Computed values

[PBEsol+DMFT] ThCr2Si2-type NdCo2P2 (100), 7.6 Å thick: largest lasting moment of a d shell in the paramagnet = 0.167 μB, largest instantaneous moment of a d shell = 1.380 μB, mass enhancement of the quasiparticles = 1.222
[PBEsol+DMFT] VPt3Se8 (space group P2/m): largest lasting moment of a d shell in the paramagnet = 1.841 μB, largest instantaneous moment of a d shell = 2.364 μB